{"compound": "Ge(100)-(2×1) fully covered by SH–Ge–Ge–H dimers, all oriented the same way within the row", "system": "etch step (*Ge)2(*GeH)Ge(SH) + HF(g) → (*Ge)2(*GeH)GeF + H2S(g) (HF replacing SH), Ge with initial-state bonds to S at 2.27 Å and to Ge at 2.45, 2.46 and 2.51 Å, 2.27 Å bond cleaving, in a 1.28 nm² cell", "method": "transition-state theory on rev-vdW-DF2//r2SCAN+rVV10", "remark": "r2SCAN+rVV10 missed its lab check on barriers", "log₁₀ of the barrier-crossing rate (s⁻¹ per free site) from the gas phase at 25 °C and 1 Torr": -6.4, "log₁₀ of the barrier-crossing rate (s⁻¹ per free site) from the gas phase at 250 °C and 1 Torr": -2.5, "log₁₀ of the barrier-crossing rate (s⁻¹ per free site) from the gas phase at 600 °C and 1 Torr": -0.3, "common logarithm of the rate coefficient in s⁻¹ for crossing the barrier from the adsorbed state at 25 °C": -3.6, "common logarithm of the rate coefficient in s⁻¹ for crossing the barrier from the adsorbed state at 250 °C": 3.3, "common logarithm of the rate coefficient in s⁻¹ for crossing the barrier from the adsorbed state at 600 °C": 7.0}
{"compound": "α-cristobalite SiO2(101) with 4.9 single silanols per nm²", "system": "etch step (*NH)2(*O)SiF + H(g) → (*NH)2SiHF + *O• (H• breaking the Si-O back bond, from the Si side; NH in place of two of the site's O neighbours), 1.63 nm² cell", "method": "transition-state theory on rev-vdW-DF2//r2SCAN+rVV10", "remark": "r2SCAN+rVV10 missed its lab check on barriers; a lower path may exist; semilocal DFT tends to lower or remove radicals' barriers; the saddle may be that of another motion", "log₁₀ of the barrier-crossing rate (s⁻¹ per free site) from the gas phase at 25 °C and 1 Torr": -29.2, "log₁₀ of the barrier-crossing rate (s⁻¹ per free site) from the gas phase at 250 °C and 1 Torr": -14.5, "log₁₀ of the barrier-crossing rate (s⁻¹ per free site) from the gas phase at 600 °C and 1 Torr": -6.8}
{"compound": "Si(111) with H termination away from the reaction site", "system": "reaction Si3H8(g) → Si2H5* + SiH3* (dissociative adsorption) at two neighbouring top atoms (bare Si and bare Si), A = 1.15 nm² per surface cell", "method": "transition-state theory on r2SCAN+rVV10", "remark": "this method missed its lab check on barriers; a lower path may exist", "log10 r (r in s⁻¹ per free site), from the gas phase at 1 Torr and 400 °C": -0.3, "log10 r (r in s⁻¹ per free site), from the gas phase at 1 Torr and 600 °C": 0.1, "log10 r (r in s⁻¹ per free site), from the gas phase at 1 Torr and 800 °C": 0.4, "log10 r (r in s⁻¹ per free site), from the gas phase at 1 Torr and 1000 °C": 0.6, "log10 of the rate coefficient in s⁻¹ for crossing the barrier out of the adsorbed state at 400 °C": 8.8, "log10 of the rate coefficient in s⁻¹ for crossing the barrier out of the adsorbed state at 600 °C": 9.7}